Simulation summary

compound & symmetry & case & method & CQ(⁷³Ge) [MHz] & ∫(ρ↑ − ρ↓) dV over the atom's Voronoi cell [electrons] \\
\hline
rutile GeO2 & P42/mnm & Sc on Ge's site, charge 0, spin 1/2, about Cs symmetry, nucleus: Ge with 6 O at 1.81 to 1.95 Å, 1.95 Å from the atom with the most spin & r²SCAN on HSE06 geometries & 20.3 & -0.007 \\
cubic Y2O3 & Ia-3 & Ge-Ca pair (Ge_Y–Ca_Y), charge +2, spin 1, on the Y site with 6 O at a mean 2.28 Å and the Y site with 6 O at a mean 2.28 Å, about C1 symmetry, nucleus: Ge with 4 O at 1.78 to 1.80 Å, part of the defect, 2.91 Å from the atom with the most spin & PBEsol on HSE06 geometries & 11.9 & -0.005 \\